Relaxed structures from a DFT study of these cases:
- H2 adsorbed on amorphous TiO2 with 4.1 OH per nm², carrying the product of O-H* + Mo(PhEt)2 → O-Mo(PhEt)(PhEt·H)*
- the reaction Mo(PhEt)(PhEt·H)* + H2 → MoH(PhEt)* + PhEt·H2 on amorphous TiO2 with 4.1 OH per nm², carrying the product of O-H* + Mo(PhEt)2 → O-Mo(PhEt)(PhEt·H)*
- the reaction Mo(PhEt)(PhEt·H)* + H2 → Mo(PhEt·H)(H2)* + PhEt (with the co-reactant's H-H bond parted) on amorphous TiO2 with 4.1 OH per nm², carrying the product of O-H* + Mo(PhEt)2 → O-Mo(PhEt)(PhEt·H)*
- the reaction Mo(PhEt)(PhEt·H)* + H2 → MoH(PhEt)(PhEt·H)* + H* (with that H on an atom that held the fragment) on amorphous TiO2 with 4.1 OH per nm², carrying the product of O-H* + Mo(PhEt)2 → O-Mo(PhEt)(PhEt·H)*

They can include metastable forms and reference structures, such as a clean host or a free molecule. Learned potentials proposed many of the starting structures, and made any amorphous part.

A slab (C16H28MoO75Ti36), relaxed in r2SCAN+rVV10 with the first 47 atoms held:
156
Lattice="13 0 0 -6.5 11.2583 0 0 0 30" pbc="T T F"
O 7.145 3.862 6
O -3.152 5.491 6.403
O 4.19 3.112 6.476
O 3.922 0.177 6.751
Ti 8.773 4.061 6.781
O -2.293 8.465 6.923
O 9.6 2.466 7.042
Ti 5.65 3.967 7.07
Ti -2.344 6.75 7.476
Ti 3.905 1.723 7.724
O 5.365 5.664 7.66
Ti -2.189 10.043 7.885
O -0.652 6.258 7.987
Ti 9.406 1.253 8.396
O 8.118 4.448 8.43
O 4.618 8.38 8.356
O 4.009 11.092 8.418
O 5.609 2.754 8.466
O 7.615 0.843 8.588
O 2.293 1.978 8.579
O -0.467 9.516 8.633
O -3.709 9.711 8.83
Ti 5.281 6.845 9.042
O 4.681 0.531 9.054
O -3.212 6.684 9.059
O 7.301 7.459 9.077
O 1.489 4.777 9.332
O 6.505 10.214 9.358
Ti 4.756 9.804 9.48
Ti 6.247 1.338 9.596
Ti 8.244 5.801 9.605
Ti 0.102 5.889 9.558
Ti -5.104 9.102 9.731
O 9.808 2.031 9.946
O 3.756 6.204 9.909
Ti 1.299 1.832 10.098
Ti 0.307 9.35 10.187
O 2.165 9.78 10.227
O -0.526 1.768 10.281
O 6.402 5.481 10.282
O 0.693 7.411 10.531
Ti 2.87 4.807 10.566
O -1.097 5.112 10.661
O 4.293 3.589 10.766
O 5.373 8.192 10.752
O -0.17 11.157 10.923
O 1.778 0.325 10.963
O 6.777 2.569 11.081
Ti 10.989 1.42 11.194
O 8.9 5.036 11.154
O 1.81 3.091 11.324
O -1.395 8.983 11.258
O 4.385 10.723 11.27
Ti 5.806 4.261 11.449
O -4.388 8.762 11.437
Ti -2.456 4.953 11.836
Ti 2.668 10.115 11.958
O 10.7 3.053 12.141
O 1.965 5.507 12.107
O 8.767 0.709 12.169
Ti 1.502 7.298 12.304
Ti -2.823 8.579 12.338
O 4.687 5.591 12.376
Ti 5.079 7.508 12.364
O 3.127 8.13 12.372
O 0.934 9.349 12.428
O -2.451 6.761 12.536
Ti -0.757 10.415 12.624
Ti 2.14 0.103 12.733
Ti 7.451 1.827 12.68
O -2.709 10.639 12.709
O 6.8 6.993 12.995
O 11.904 1.179 13.089
Ti 1.866 3.438 13.185
O 6.332 3.9 13.328
O 6.252 0.734 13.482
O 5.464 8.995 13.456
O 2.155 1.686 13.553
O -5.585 10.361 13.653
O -2.248 4.735 13.792
O 0.49 6.904 13.842
Ti -1.464 2.999 13.871
O 0.244 3.696 13.9
O -1.212 9.138 13.903
Ti 5.411 10.809 13.943
H 0.244 5.972 13.963
Ti 7.325 8.376 14.008
O 3.489 10.486 14.042
O 8.375 2.589 14.131
O -3.784 8.177 14.076
O 3.239 4.051 14.237
Ti 4.781 4.955 14.204
Ti -2.944 6.423 14.439
O 4.411 6.695 14.691
H 7.085 0.35 14.998
O 8.505 5.593 15.034
Ti 7.482 4.132 15.066
H 3.79 0.031 15.258
O 10.786 2.407 15.382
Ti -0.449 8.319 15.351
O 1.378 8.854 15.44
O 7.855 0.324 15.597
O -1.66 6.83 15.561
O 5.855 4.599 15.706
O 6.751 8.136 15.702
Ti 2.685 10.019 15.65
O 5.798 11.163 15.682
Ti 9.069 1.851 15.791
H 3.331 2.314 15.993
H 6.506 10.678 16.128
C 3.306 0.204 16.214
H 1.191 3.747 16.192
Ti 5.041 7.589 16.161
O 3.966 8.984 16.48
C 3.035 1.484 16.627
O 8.166 3.163 16.551
H -3.64 9.349 16.564
O -1.03 9.251 16.69
O 9.815 0.336 16.842
H 10.788 0.304 16.871
C -3.549 10.332 17.019
H -0.074 3.106 17.236
C 0.827 3.723 17.219
H 5.421 5.633 17.414
H 0.552 4.743 17.498
O 5.053 6.511 17.61
C 2.3 1.758 17.825
H 6.944 0.881 17.853
H -2.806 7.32 17.901
H 2.78 3.816 18.105
H 5.052 2.641 18.221
C 1.898 3.166 18.156
Mo -1.744 10.322 18.219
C -4.056 10.627 18.337
H -3.328 7.361 18.432
H 1.164 9.775 18.371
C 6.394 0.294 18.578
C 2.009 0.7 18.638
H -4.47 9.816 18.927
C 0.545 10.263 19.124
H 1.543 3.202 19.19
C 5.133 2.384 19.283
C 5.409 0.914 19.416
H 7.204 3.024 19.427
H 1.453 0.866 19.556
C -0.562 9.322 19.628
H 4.174 2.626 19.744
H -0.366 8.26 19.691
H 6.032 4.286 19.815
C 6.248 3.22 19.915
H 1.178 10.548 19.976
C 4.714 0.092 20.326
C -1.582 9.947 20.406
H 3.869 0.522 20.852
H 6.353 2.993 20.978
H -2.276 9.349 20.986

A slab (C16H28MoO75Ti36), relaxed in r2SCAN+rVV10 with the first 47 atoms held:
156
Lattice="13 0 0 -6.5 11.2583 0 0 0 30" pbc="T T F"
O 7.145 3.862 6
O -3.152 5.491 6.403
O 4.19 3.112 6.476
O 3.922 0.177 6.751
Ti 8.773 4.061 6.781
O -2.293 8.465 6.923
O 9.6 2.466 7.042
Ti 5.65 3.967 7.07
Ti -2.344 6.75 7.476
Ti 3.905 1.723 7.724
O 5.365 5.664 7.66
Ti -2.189 10.043 7.885
O -0.652 6.258 7.987
Ti 9.406 1.253 8.396
O 8.118 4.448 8.43
O 4.618 8.38 8.356
O 4.009 11.092 8.418
O 5.609 2.754 8.466
O 7.615 0.843 8.588
O 2.293 1.978 8.579
O -0.467 9.516 8.633
O -3.709 9.711 8.83
Ti 5.281 6.845 9.042
O 4.681 0.531 9.054
O -3.212 6.684 9.059
O 7.301 7.459 9.077
O 1.489 4.777 9.332
O 6.505 10.214 9.358
Ti 4.756 9.804 9.48
Ti 6.247 1.338 9.596
Ti 8.244 5.801 9.605
Ti 0.102 5.889 9.558
Ti -5.104 9.102 9.731
O 9.808 2.031 9.946
O 3.756 6.204 9.909
Ti 1.299 1.832 10.098
Ti 0.307 9.35 10.187
O 2.165 9.78 10.227
O -0.526 1.768 10.281
O 6.402 5.481 10.282
O 0.693 7.411 10.531
Ti 2.87 4.807 10.566
O -1.097 5.112 10.661
O 4.293 3.589 10.766
O 5.373 8.192 10.752
O -0.17 11.157 10.923
O 1.778 0.325 10.963
O 6.778 2.567 11.076
Ti 10.989 1.424 11.199
O 8.901 5.04 11.154
O 1.809 3.075 11.348
O -1.397 8.989 11.254
O 4.395 10.719 11.286
Ti 5.808 4.259 11.444
O -4.39 8.768 11.435
Ti -2.454 4.955 11.837
Ti 2.663 10.109 11.955
O 10.698 3.059 12.147
O 1.964 5.515 12.098
O 8.77 0.71 12.158
Ti 1.498 7.288 12.306
Ti -2.827 8.577 12.335
O 4.684 5.582 12.371
Ti 5.066 7.498 12.358
O 3.122 8.132 12.367
O 0.93 9.354 12.427
O -2.447 6.765 12.531
Ti -0.758 10.409 12.62
Ti 2.13 0.077 12.73
Ti 7.453 1.822 12.672
O -2.714 10.631 12.722
O 6.794 6.978 12.979
O 11.916 1.193 13.071
Ti 1.873 3.376 13.216
O 6.346 3.898 13.318
O 6.261 0.726 13.483
O 5.433 8.949 13.493
O 2.132 1.63 13.608
O -5.621 10.338 13.618
O -2.209 4.751 13.792
O 0.48 6.896 13.839
Ti -1.449 3.003 13.876
O -1.212 9.128 13.898
Ti 5.388 10.801 13.894
O 0.267 3.674 13.961
H 0.245 5.962 13.967
Ti 7.303 8.349 14.009
O 3.478 10.504 14.04
O 8.374 2.575 14.128
O -3.794 8.172 14.062
O 3.276 3.997 14.204
Ti 4.791 4.94 14.196
Ti -2.929 6.433 14.439
O 4.377 6.663 14.693
H 7.099 0.352 14.987
Ti 7.496 4.136 15.049
O 8.52 5.594 15.008
Ti -0.441 8.328 15.35
H 4.532 0.259 15.381
O 10.785 2.423 15.379
O 1.395 8.842 15.401
O 7.833 0.328 15.631
O -1.665 6.86 15.578
Ti 2.676 10.023 15.649
O 5.769 11.172 15.624
O 5.871 4.597 15.7
O 6.755 8.057 15.698
Ti 9.073 1.854 15.789
H -3.642 9.69 15.871
H -6.309 11.208 15.926
Ti 5.024 7.584 16.139
C 3.913 0.288 16.274
C -3.657 10.612 16.44
O 8.195 3.188 16.536
O 3.964 8.992 16.461
H 2.76 4.2 16.608
O -0.95 9.333 16.665
O 9.824 0.342 16.839
H 10.796 0.3 16.853
H 4.649 2.21 17
C 3.924 1.418 17.177
H 1.111 3.911 17.158
C -4.664 10.861 17.346
H 5.373 5.646 17.424
C 2.119 4.17 17.489
H -5.412 10.091 17.515
O 4.994 6.522 17.603
C 2.734 1.773 17.902
H 2.101 5.167 17.931
C 1.718 0.859 18.008
Mo -1.499 10.758 17.963
C 2.637 3.142 18.503
H 0.835 1.081 18.597
H 7.824 1.714 18.579
H 1.299 10.529 18.734
H 6.403 2.679 18.926
H 3.626 3.458 18.851
H 3.009 7.687 18.997
C 0.278 10.608 19.089
H -0.067 8.454 19.211
C 7.039 1.879 19.319
H 1.975 3.119 19.373
C 6.244 0.617 19.48
H 2.493 7.954 19.462
H -2.554 8.652 19.583
C -1.927 9.534 19.59
C -0.4 9.367 19.701
C 4.916 0.672 19.976
C -2.437 10.809 19.996
H 4.485 1.65 20.162
H -3.494 10.955 20.187
H 8.251 3.233 20.504
C 7.669 2.321 20.641
H -0.136 9.325 20.768
H 8.333 1.548 21.031
H 6.903 2.515 21.394

A slab (C16H26MoO75Ti36), relaxed in r2SCAN+rVV10 with the first 47 atoms held:
154
Lattice="13 0 0 -6.5 11.2583 0 0 0 30" pbc="T T F"
O 7.145 3.862 6
O -3.152 5.491 6.403
O 4.19 3.112 6.476
O 3.922 0.177 6.751
Ti 8.773 4.061 6.781
O -2.293 8.465 6.923
O 9.6 2.466 7.042
Ti 5.65 3.967 7.07
Ti -2.344 6.75 7.476
Ti 3.905 1.723 7.724
O 5.365 5.664 7.66
Ti -2.189 10.043 7.885
O -0.652 6.258 7.987
Ti 9.406 1.253 8.396
O 8.118 4.448 8.43
O 4.618 8.38 8.356
O 4.009 11.092 8.418
O 5.609 2.754 8.466
O 7.615 0.843 8.588
O 2.293 1.978 8.579
O -0.467 9.516 8.633
O -3.709 9.711 8.83
Ti 5.281 6.845 9.042
O 4.681 0.531 9.054
O -3.212 6.684 9.059
O 7.301 7.459 9.077
O 1.489 4.777 9.332
O 6.505 10.214 9.358
Ti 4.756 9.804 9.48
Ti 6.247 1.338 9.596
Ti 8.244 5.801 9.605
Ti 0.102 5.889 9.558
Ti -5.104 9.102 9.731
O 9.808 2.031 9.946
O 3.756 6.204 9.909
Ti 1.299 1.832 10.098
Ti 0.307 9.35 10.187
O 2.165 9.78 10.227
O -0.526 1.768 10.281
O 6.402 5.481 10.282
O 0.693 7.411 10.531
Ti 2.87 4.807 10.566
O -1.097 5.112 10.661
O 4.293 3.589 10.766
O 5.373 8.192 10.752
O -0.17 11.157 10.923
O 1.778 0.325 10.963
O 6.781 2.574 11.073
Ti 10.988 1.422 11.195
O 8.903 5.041 11.156
O 1.808 3.077 11.347
O -1.382 8.98 11.289
O 4.389 10.725 11.27
Ti 5.807 4.259 11.445
O -4.408 8.733 11.429
Ti -2.451 4.95 11.837
Ti 2.664 10.123 11.957
O 10.703 3.052 12.149
O 1.963 5.514 12.099
O 8.771 0.714 12.163
Ti 1.504 7.296 12.303
Ti -2.849 8.574 12.316
O 4.677 5.589 12.365
Ti 5.06 7.504 12.356
O 3.128 8.131 12.362
O 0.936 9.347 12.425
O -2.436 6.765 12.525
Ti -0.752 10.403 12.649
Ti 2.149 0.101 12.734
Ti 7.451 1.833 12.675
O -2.719 10.597 12.726
O 6.787 6.969 12.992
O 11.93 1.187 13.084
Ti 1.882 3.401 13.218
O 6.331 3.9 13.322
O 5.472 8.988 13.444
O 6.252 0.749 13.474
O 2.184 1.657 13.603
O -5.575 10.345 13.628
O -2.206 4.746 13.79
O 0.484 6.88 13.841
Ti -1.45 3 13.879
H 0.222 5.95 13.94
Ti 5.429 10.812 13.92
O 0.268 3.671 13.952
O -3.781 8.182 14.046
Ti 7.316 8.354 13.985
O -1.142 9.231 14.019
O 3.512 10.503 14.017
O 8.374 2.593 14.128
O 3.253 4.045 14.242
Ti 4.782 4.966 14.192
Ti -2.925 6.434 14.424
O 4.378 6.706 14.667
H 7.11 0.337 14.971
O 8.528 5.596 15.021
Ti 7.49 4.152 15.053
O 1.491 8.829 15.324
O 10.78 2.416 15.379
Ti -0.339 8.283 15.362
O -1.659 6.863 15.534
O 7.864 0.314 15.59
Ti 2.727 10.033 15.629
O 5.879 4.677 15.685
O 6.751 8.122 15.685
H -3.662 9.674 15.746
O 5.808 11.149 15.663
Ti 9.059 1.859 15.793
H 4.551 0.124 16.049
Ti 5.035 7.574 16.142
H 6.406 10.542 16.123
O 8.157 3.18 16.543
O 4.015 9.002 16.468
H -0.648 4.972 16.686
C -3.545 10.134 16.718
O 9.829 0.359 16.837
H 1.083 4.65 16.821
O -0.766 9.096 16.821
H 10.8 0.347 16.863
C -2.583 11.134 16.896
H 4.38 2.932 17.248
H 0.75 7.066 17.203
C 0.198 4.972 17.374
H 5.362 5.643 17.46
H 6.176 1.194 17.615
O 5.033 6.54 17.625
H -5.002 8.843 17.719
C -4.248 9.608 17.849
C 0.428 6.348 17.976
C 4.33 0.322 18.191
C 4.845 2.785 18.225
H 0.004 4.232 18.152
H 5.655 3.51 18.325
Mo -2.083 9.395 18.322
C 5.394 1.363 18.361
H -2.089 5.385 18.475
H 1.302 6.316 18.639
C -0.701 6.947 18.771
C -1.893 6.341 18.947
H 4.096 2.992 18.991
C -4.092 10.297 19.086
H 5.863 1.236 19.341
H 0.575 8.656 19.272
C -3.025 11.195 19.28
H -3.925 6.851 19.403
C -0.421 8.247 19.391
C -2.936 6.888 19.873
H -4.686 9.984 19.933
H 3.684 0.325 20.269
C -2.625 8.304 20.291
C -1.294 8.792 20.35
H -3.018 6.235 20.76
H -3.331 8.742 20.983
H -0.99 9.586 21.018

A slab (C8H16MoO75Ti36), relaxed in r2SCAN+rVV10 with the first 47 atoms held:
136
Lattice="13 0 0 -6.5 11.2583 0 0 0 30" pbc="T T F"
O 7.145 3.862 6
O -3.152 5.491 6.403
O 4.19 3.112 6.476
O 3.922 0.177 6.751
Ti 8.773 4.061 6.781
O -2.293 8.465 6.923
O 9.6 2.466 7.042
Ti 5.65 3.967 7.07
Ti -2.344 6.75 7.476
Ti 3.905 1.723 7.724
O 5.365 5.664 7.66
Ti -2.189 10.043 7.885
O -0.652 6.258 7.987
Ti 9.406 1.253 8.396
O 8.118 4.448 8.43
O 4.618 8.38 8.356
O 4.009 11.092 8.418
O 5.609 2.754 8.466
O 7.615 0.843 8.588
O 2.293 1.978 8.579
O -0.467 9.516 8.633
O -3.709 9.711 8.83
Ti 5.281 6.845 9.042
O 4.681 0.531 9.054
O -3.212 6.684 9.059
O 7.301 7.459 9.077
O 1.489 4.777 9.332
O 6.505 10.214 9.358
Ti 4.756 9.804 9.48
Ti 6.247 1.338 9.596
Ti 8.244 5.801 9.605
Ti 0.102 5.889 9.558
Ti -5.104 9.102 9.731
O 9.808 2.031 9.946
O 3.756 6.204 9.909
Ti 1.299 1.832 10.098
Ti 0.307 9.35 10.187
O 2.165 9.78 10.227
O -0.526 1.768 10.281
O 6.402 5.481 10.282
O 0.693 7.411 10.531
Ti 2.87 4.807 10.566
O -1.097 5.112 10.661
O 4.293 3.589 10.766
O 5.373 8.192 10.752
O -0.17 11.157 10.923
O 1.778 0.325 10.963
O 6.788 2.583 11.064
Ti 10.987 1.417 11.193
O 8.909 5.041 11.154
O 1.807 3.077 11.347
O -1.359 8.961 11.335
O 4.395 10.723 11.267
Ti 5.81 4.257 11.443
O -4.454 8.701 11.427
Ti -2.445 4.934 11.835
Ti 2.663 10.13 11.957
O 1.958 5.515 12.108
O 8.782 0.709 12.168
O 10.703 3.045 12.159
Ti 1.511 7.309 12.302
Ti -2.88 8.545 12.264
O 4.681 5.59 12.369
Ti 5.068 7.501 12.355
O 3.141 8.121 12.365
O 0.955 9.333 12.43
O -2.424 6.752 12.515
Ti 2.178 0.099 12.73
Ti 7.45 1.839 12.668
Ti -0.737 10.38 12.701
O -2.722 10.507 12.767
O 6.802 6.959 12.989
O 11.948 1.183 13.074
Ti 1.907 3.402 13.217
O 6.345 3.909 13.315
O 5.505 8.988 13.43
O 6.232 0.794 13.45
O 2.255 1.655 13.59
O -5.549 10.354 13.615
O -2.15 4.756 13.791
Ti -1.426 2.99 13.879
O 0.477 6.953 13.867
Ti 5.451 10.811 13.91
O 0.302 3.632 13.972
H 0.197 6.029 13.973
O -3.739 8.179 14.016
Ti 7.344 8.355 13.954
O 3.541 10.484 14.019
O 8.393 2.611 14.111
O 3.273 4.055 14.24
Ti 4.804 4.973 14.197
O -0.956 9.411 14.22
Ti -2.89 6.432 14.412
O 4.425 6.713 14.684
H 7.106 0.313 14.989
Ti 7.518 4.159 15.035
O 8.563 5.611 15.003
H -3.3 9.878 15.274
O 10.794 2.409 15.367
O 1.532 8.821 15.408
O 7.912 0.312 15.537
O -1.642 6.921 15.54
Ti -0.263 8.263 15.468
H 4.426 0.786 15.59
Ti 2.78 10.04 15.647
O 5.839 11.16 15.648
O 5.907 4.662 15.685
O 6.812 8.145 15.664
Ti 9.066 1.863 15.775
Ti 5.104 7.593 16.144
H 6.392 10.518 16.117
C -3.197 10.302 16.26
C 4.026 0.26 16.448
O 8.17 3.189 16.522
O 4.091 9.027 16.465
O 9.848 0.367 16.829
H 3.109 3.205 16.78
H 10.818 0.37 16.877
H 5.452 2.395 17.162
H -4.215 8.674 17.236
O -0.325 8.509 17.348
C -3.757 9.648 17.379
H 5.565 5.698 17.452
O 5.176 6.569 17.627
Mo -1.49 9.865 17.605
C 4.101 0.847 17.743
H -0.353 11.115 17.709
C 3.561 3.256 17.772
C 4.678 2.217 17.913
H 3.942 4.266 17.919
H 2.776 3.083 18.51
C -3.438 10.079 18.686
C 3.718 0.084 18.857
H 5.155 2.3 18.893
H -3.763 9.513 19.547
H 3.91 0.459 19.853

A slab (C16H28MoO75Ti36), relaxed in r2SCAN+rVV10 with the first 47 atoms held:
156
Lattice="13 0 0 -6.5 11.2583 0 0 0 30" pbc="T T F"
O 7.145 3.862 6
O -3.152 5.491 6.403
O 4.19 3.112 6.476
O 3.922 0.177 6.751
Ti 8.773 4.061 6.781
O -2.293 8.465 6.923
O 9.6 2.466 7.042
Ti 5.65 3.967 7.07
Ti -2.344 6.75 7.476
Ti 3.905 1.723 7.724
O 5.365 5.664 7.66
Ti -2.189 10.043 7.885
O -0.652 6.258 7.987
Ti 9.406 1.253 8.396
O 8.118 4.448 8.43
O 4.618 8.38 8.356
O 4.009 11.092 8.418
O 5.609 2.754 8.466
O 7.615 0.843 8.588
O 2.293 1.978 8.579
O -0.467 9.516 8.633
O -3.709 9.711 8.83
Ti 5.281 6.845 9.042
O 4.681 0.531 9.054
O -3.212 6.684 9.059
O 7.301 7.459 9.077
O 1.489 4.777 9.332
O 6.505 10.214 9.358
Ti 4.756 9.804 9.48
Ti 6.247 1.338 9.596
Ti 8.244 5.801 9.605
Ti 0.102 5.889 9.558
Ti -5.104 9.102 9.731
O 9.808 2.031 9.946
O 3.756 6.204 9.909
Ti 1.299 1.832 10.098
Ti 0.307 9.35 10.187
O 2.165 9.78 10.227
O -0.526 1.768 10.281
O 6.402 5.481 10.282
O 0.693 7.411 10.531
Ti 2.87 4.807 10.566
O -1.097 5.112 10.661
O 4.293 3.589 10.766
O 5.373 8.192 10.752
O -0.17 11.157 10.923
O 1.778 0.325 10.963
O 6.777 2.568 11.082
Ti 10.989 1.42 11.194
O 8.9 5.035 11.153
O 1.809 3.091 11.324
O -1.396 8.983 11.256
O 4.384 10.722 11.27
Ti 5.806 4.261 11.448
O -4.389 8.763 11.438
Ti -2.457 4.952 11.836
Ti 2.668 10.115 11.958
O 10.701 3.052 12.142
O 1.965 5.507 12.106
O 8.766 0.709 12.17
Ti 1.503 7.298 12.303
Ti -2.822 8.578 12.337
O 4.687 5.591 12.375
Ti 5.078 7.509 12.364
O 3.127 8.13 12.373
O 0.934 9.349 12.428
O -2.452 6.76 12.535
Ti -0.757 10.414 12.623
Ti 2.139 0.102 12.733
Ti 7.45 1.826 12.681
O -2.71 10.639 12.71
O 6.8 6.994 12.995
O 11.903 1.178 13.09
Ti 1.865 3.436 13.185
O 6.332 3.9 13.328
O 6.251 0.733 13.483
O 5.463 8.995 13.457
O 2.154 1.684 13.554
O -5.585 10.361 13.654
O -2.249 4.733 13.792
O 0.491 6.902 13.842
Ti -1.464 2.998 13.872
O 0.244 3.695 13.904
O -1.214 9.133 13.898
Ti 5.41 10.809 13.946
H 0.247 5.97 13.964
Ti 7.325 8.376 14.008
O 3.488 10.487 14.045
O 8.373 2.587 14.133
O -3.785 8.175 14.076
O 3.241 4.049 14.234
Ti 4.782 4.955 14.203
Ti -2.945 6.421 14.438
O 4.41 6.695 14.691
H 7.081 0.35 15.006
O 8.504 5.592 15.034
Ti 7.481 4.131 15.067
H 3.82 0.066 15.247
Ti -0.45 8.317 15.347
O 10.785 2.406 15.383
O 1.376 8.855 15.44
O 7.852 0.325 15.604
O -1.659 6.826 15.558
O 5.854 4.598 15.706
O 6.75 8.136 15.702
Ti 2.683 10.02 15.652
O 5.8 11.165 15.685
Ti 9.068 1.851 15.794
H 3.366 2.339 16.011
H 6.506 10.677 16.131
C 3.322 0.226 16.198
H 1.331 3.844 16.189
Ti 5.04 7.589 16.16
O 3.964 8.984 16.48
H -3.639 9.369 16.508
C 3.055 1.501 16.628
O 8.167 3.164 16.553
O -1.038 9.248 16.683
O 9.815 0.336 16.844
H 10.787 0.304 16.873
C -3.552 10.345 16.979
H -0.004 3.17 17.122
C 0.902 3.777 17.188
H 5.42 5.633 17.413
H 0.618 4.786 17.496
O 5.053 6.511 17.61
C 2.301 1.762 17.816
H 6.95 0.837 17.906
H -2.867 7.316 17.861
C 1.906 3.168 18.166
H 2.802 3.801 18.185
Mo -1.77 10.305 18.212
H 5.067 2.623 18.266
C -4.082 10.622 18.292
H -3.429 7.349 18.35
H 1.127 9.717 18.409
C 6.378 0.251 18.614
C 1.987 0.693 18.606
H -4.51 9.804 18.862
H 1.495 3.179 19.179
C 0.5 10.203 19.156
C 5.132 2.349 19.325
C 5.386 0.873 19.442
H 1.416 0.849 19.517
H 7.209 2.957 19.503
C -0.629 9.271 19.628
H -0.449 8.206 19.682
H 4.17 2.598 19.778
H 6.051 4.23 19.895
C 6.25 3.16 19.982
H 1.118 10.469 20.025
C 4.665 0.051 20.33
C -1.653 9.902 20.397
H 3.819 0.487 20.85
H 6.34 2.915 21.043
H -2.363 9.308 20.96

A slab (C16H28MoO75Ti36), relaxed in r2SCAN+rVV10 with the first 47 atoms held:
156
Lattice="13 0 0 -6.5 11.2583 0 0 0 30" pbc="T T F"
O 7.145 3.862 6
O -3.152 5.491 6.403
O 4.19 3.112 6.476
O 3.922 0.177 6.751
Ti 8.773 4.061 6.781
O -2.293 8.465 6.923
O 9.6 2.466 7.042
Ti 5.65 3.967 7.07
Ti -2.344 6.75 7.476
Ti 3.905 1.723 7.724
O 5.365 5.664 7.66
Ti -2.189 10.043 7.885
O -0.652 6.258 7.987
Ti 9.406 1.253 8.396
O 8.118 4.448 8.43
O 4.618 8.38 8.356
O 4.009 11.092 8.418
O 5.609 2.754 8.466
O 7.615 0.843 8.588
O 2.293 1.978 8.579
O -0.467 9.516 8.633
O -3.709 9.711 8.83
Ti 5.281 6.845 9.042
O 4.681 0.531 9.054
O -3.212 6.684 9.059
O 7.301 7.459 9.077
O 1.489 4.777 9.332
O 6.505 10.214 9.358
Ti 4.756 9.804 9.48
Ti 6.247 1.338 9.596
Ti 8.244 5.801 9.605
Ti 0.102 5.889 9.558
Ti -5.104 9.102 9.731
O 9.808 2.031 9.946
O 3.756 6.204 9.909
Ti 1.299 1.832 10.098
Ti 0.307 9.35 10.187
O 2.165 9.78 10.227
O -0.526 1.768 10.281
O 6.402 5.481 10.282
O 0.693 7.411 10.531
Ti 2.87 4.807 10.566
O -1.097 5.112 10.661
O 4.293 3.589 10.766
O 5.373 8.192 10.752
O -0.17 11.157 10.923
O 1.778 0.325 10.963
O 6.778 2.567 11.074
Ti 10.989 1.424 11.198
O 8.901 5.04 11.155
O 1.809 3.076 11.347
O -1.396 8.988 11.256
O 4.394 10.719 11.286
Ti 5.808 4.259 11.444
O -4.39 8.767 11.435
Ti -2.454 4.956 11.838
Ti 2.663 10.111 11.955
O 10.699 3.059 12.145
O 1.965 5.514 12.099
O 8.77 0.71 12.157
Ti 1.5 7.289 12.305
Ti -2.828 8.578 12.336
O 4.687 5.582 12.374
Ti 5.068 7.498 12.358
O 3.123 8.132 12.368
O 0.931 9.354 12.426
O -2.447 6.765 12.533
Ti -0.757 10.408 12.62
Ti 2.13 0.079 12.73
Ti 7.453 1.822 12.672
O -2.713 10.631 12.723
O 6.796 6.981 12.98
O 11.917 1.194 13.072
Ti 1.874 3.38 13.215
O 6.349 3.896 13.316
O 6.263 0.725 13.484
O 5.434 8.951 13.492
O 2.132 1.633 13.606
O -5.619 10.34 13.618
O -2.213 4.749 13.792
O 0.486 6.898 13.839
Ti -1.448 3.004 13.875
O -1.211 9.131 13.902
Ti 5.389 10.802 13.895
O 0.267 3.679 13.959
H 0.246 5.966 13.968
Ti 7.304 8.352 14.009
O 3.478 10.505 14.042
O 8.377 2.572 14.127
O -3.793 8.173 14.065
O 3.277 3.998 14.205
Ti 4.793 4.939 14.198
Ti -2.928 6.434 14.44
O 4.381 6.661 14.701
H 7.102 0.354 14.989
Ti 7.499 4.134 15.046
O 8.517 5.595 15
H 4.554 0.262 15.369
O 10.788 2.423 15.378
Ti -0.439 8.327 15.35
O 1.394 8.845 15.403
O 7.832 0.331 15.638
O -1.653 6.852 15.571
O 5.77 11.169 15.627
O 5.873 4.588 15.699
O 6.752 8.064 15.698
Ti 2.677 10.024 15.652
Ti 9.077 1.855 15.789
H -3.63 9.706 15.881
H -6.307 11.198 15.928
Ti 5.024 7.586 16.146
C 3.936 0.302 16.262
C -3.64 10.635 16.439
O 8.204 3.194 16.534
O 3.957 8.991 16.471
H 2.699 4.228 16.575
O -0.953 9.323 16.673
O 9.828 0.344 16.84
H 10.8 0.3 16.851
H 4.686 2.226 16.969
C 3.956 1.44 17.153
H 1.084 3.923 17.211
C -4.645 10.9 17.342
H 5.41 5.642 17.404
H -4.277 7.428 17.421
C 2.104 4.195 17.489
H -3.543 7.525 17.51
H -5.397 10.136 17.52
O 5.031 6.514 17.6
C 2.773 1.807 17.881
H 2.097 5.195 17.927
C 1.748 0.903 17.994
Mo -1.476 10.773 17.953
C 2.687 3.179 18.479
H 0.868 1.136 18.583
H 7.891 1.695 18.575
H 1.32 10.521 18.73
H 3.686 3.51 18.779
H 6.482 2.686 18.889
C 0.3 10.613 19.084
H -0.065 8.464 19.235
C 7.098 1.88 19.3
H 2.067 3.15 19.38
C 6.282 0.632 19.461
H -2.552 8.696 19.601
C -1.914 9.57 19.595
C -0.39 9.387 19.713
C 4.953 0.709 19.953
C -2.411 10.855 19.984
H 4.534 1.693 20.128
H -3.467 11.012 20.174
H 8.319 3.222 20.49
C 7.715 2.323 20.627
H -0.127 9.355 20.78
H 8.356 1.54 21.037
H 6.941 2.542 21.365
